{"compound": "NiP₂GeSe₆", "space_group": "C2, no. 5", "method": "vdW-DF-C09", "formation energy [eV/atom]": -0.10}